rhombohedral Ga4Al3P7 in No. 160 (keeping the Ga4Al3As7 lattice) was studied in HISS, where its calculated band gap equals 2.6 eV.